ThMn2Si2 (space group #139) (UUD spin structure) was studied in DFT (LDA), where its DOS near EF (about ±0.4 eV) equals 0.795 states/eV per atom, its spin polarization near EF equals -8.56 % and its largest on-site spin moment equals 1.568 μ_B. Experiment gives ThMn2Si2 (tetragonal, I4/mmm) an ordered moment of 1.75 μB (for Mn). Within N12, Hf5Mn4Cu (space group #123) is found to have a net magnetic moment μ of 0.14 Bohr magnetons per atom.